Calculated properties

r2SCAN meta-GGA predicts that Ir3Mg2Ge (No. 166) has a spectral reflectance R(λ) at 450 nm of 60 %, a spectral reflectance R(λ) at 550 nm of 60 %, a spectral reflectance R(λ) at 633 nm of 59 % and a spectral reflectance R(λ) at 650 nm of 59 %.
r2SCAN meta-GGA gives ordered Ni2Sb0.5As0.5 (No. 74) a magnitude of e²qQ/h at the As site of 74.9 MHz and a highest As NQR frequency of 42.5 MHz.
r2SCAN meta-GGA gives NpLa3Ca2N6 (No. 2) a Ca-3d N(E_F) per eV per Ca atom of 0.002, a La-5d N(E_F) per eV per La atom of 0.005, a La-4f N(E_F) per eV per La atom of 0.001, a Np-6d N(E_F) per eV per Np atom of 0.002, a Np-5f N(E_F) per eV per Np atom of 0.054 and a N-2p N(E_F) per eV per N atom of 0.002.
r2SCAN meta-GGA predicts that Fe4CaB4 (No. 86) has a logarithmic volume derivative of the magnetic moment of 2.08 and a bulk modulus under hydrostatic loading of 155 GPa.
r2SCAN+rVV10 gives CdCs2Br2Cl2 (No. 139) an electron DOS effective mass of 0.48 m₀, an effective conduction band density of states (300 K) of 8.3e+18 cm^-3, an energy separation between the two lowest conduction bands of 2.33 eV, an effective hole mass of 3.7 m₀, a m_dh* of 7.4 m₀ and a VB effective density of states at 300 K of 5e+20 cm^-3.
r2SCAN meta-GGA gives KNdS2O8 (No. 14) a compression modulus of 44 GPa.
r2SCAN+rVV10 predicts that Ga3FrCl8 (No. 12) has an electron DOS effective mass of 3.6 m₀, an effective conduction band density of states (300 K) of 1.7e+20 cm^-3, an energy separation between the two lowest conduction bands of 0.08 eV, an effective hole mass of 6.3 m₀, a m_dh* of 12 m₀ and a VB effective density of states at 300 K of 1.1e+21 cm^-3.
r2SCAN meta-GGA gives Cu2RhSr (No. 59) a CIELAB lightness of 78, a CIELAB a* of -2, a yellowness (b*) of 1 and a CIELAB chroma of 2.
HSE06 hybrid DFT gives TiMgBi2O6 (No. 146) a calculated min. direct gap of 4.08 eV, a calculated band gap with SOC of 3.66 eV and a calculated E_g^dir (with SOC) of 3.73 eV.
r2SCAN meta-GGA gives Cu5Pd3 (No. 65) a resistivity–mean free path product along the worst axis of 10.2 ×10⁻¹⁶ Ω m².
r2SCAN+U predicts that MnFrP4O12 (No. 4) has an E_above_hull of 0.0 meV atom⁻¹, a calculated density of 3.74 g/cm3 and an energy of formation including the spin-orbit interaction of -2.400 eV per atom.
r2SCAN meta-GGA gives Ni6Ca3P5 (No. 59) a Ca-3d N(E_F) per eV per Ca atom of 0.32, a Ni-3d N(E_F) per eV per Ni atom of 0.76 and a P-3p N(E_F) per eV per P atom of 0.48.
r2SCAN meta-GGA predicts that HfMgY2N (No. 123) has a free-carrier plasma energy without interband screening of 3.43 eV, a minimum Drude plasma frequency over polarization directions of 3.36 eV, an energy of the lowest-lying plasmon of 12.08 eV, a percentage of solar radiation absorbed by an opaque slab of 52 %, a luminous transmittance of a 10 nm thick film of 30 % and a hyperbolic bandwidth of 0.00 eV.
r2SCAN meta-GGA gives UTlKO4 (No. 107) an average volume per atom of 18.3 Å^3/atom.
r2SCAN+U gives TlBa2CuHgO5 (I4mm) a closest Cu–O contact distance of 1.94 Å, a closest Hg–O contact distance of 1.97 Å, a closest Tl–O contact distance of 2.16 Å and a closest Ba–O contact distance of 2.70 Å.
r2SCAN meta-GGA gives Co2Ba2Ge2N (No. 2) a germanium 4p occupation number per atom of 3.3, an occupied Ge 4p band centre relative to E_F of -2.53 eV, a nitrogen 2p occupation number per atom of 4.2 and an occupied N 2p band centre relative to E_F of -4.64 eV.
r2SCAN meta-GGA gives In4Sr3Ba2 (No. 164) an average partial charge on barium by Bader partitioning of 1.04 e, an average partial charge on strontium by Bader partitioning of 1.24 e and an average partial charge on indium by Bader partitioning of -1.45 e.
r2SCAN meta-GGA gives MnMoW2B4 (No. 25) an interband contribution to ε_2 at 0.5 eV of 65, an interband contribution to ε_2 at 0.75 eV of 52, an interband contribution to ε_2 at 1 eV of 46, an interband contribution to ε_2 at 1.25 eV of 35, an interband contribution to ε_2 at 1.5 eV of 30 and an interband contribution to ε_2 at 2 eV of 23.
r2SCAN meta-GGA predicts that Au6Ca5Ba (No. 10) has an elastic constant C11 of 80.6 GPa, an elastic constant C12 of 38.8 GPa, an elastic constant C13 of 32.9 GPa, an elastic constant C22 of 76.8 GPa, an elastic constant C23 of 36.7 GPa and an elastic constant C33 of 78.3 GPa.
r2SCAN meta-GGA gives Ga4NiBa (No. 51) an interband contribution to ε_2 at 3 eV of 15 and an interband contribution to ε_2 at 5 eV of 8.0.
r2SCAN meta-GGA gives columbite-type V2MgO6 (No. 60) a compression modulus of 149 GPa.
r2SCAN+rVV10 predicts that MnNbTe2 (Cmce) has an average volume per atom of 24.7 Å^3/atom.
r2SCAN meta-GGA predicts that Pd4BaAs3 (No. 123) has an absorption cross section per particle volume (C_abs/V) for a small sphere immersed in water, 400 to 700 nm of 31 μm²/μm³ and an absorption cross section per particle volume (C_abs/V) for a small sphere immersed in water, 700 to 1350 nm of 6.2 μm²/μm³.
r2SCAN+U gives V2CaO5 (No. 63) a Neel temperature of 6.8 K, a MFA critical temperature T_c of 53 K and a Weiss constant θ of 0.46 K.